Computed values

Crystal  Functional  Remark  Thermochemical threshold energy at 0 K [eV]
gas-phase dissociative electron attachment e⁻ + GaMe2(NiPr2) → GaMe2 + NiPr2⁻  r²SCAN-D4//ωB97X-D3(BJ)  not checked against measurements  2.43